Calculations on structurally rearranged fluorine-bearing amorphous HfO₂ that has adsorbed 1.7 HF molecules per square nanometer (1.20 nm² cell) with r2SCAN+rVV10 (remark: a rebuilt layer, which a real surface needn't reach; from a provisional projection; one patch of a glass that a learned potential made) yield an initial mean ICOHP of the O–Hf back bonds that survive modification, for surface O that ends up lifted and bonded to 2 added H of -6.34 eV and a mean ICOHP of unbroken O–Hf backbonds after surface modification (lifted surface O bound to 2 added H) of -3.52 eV.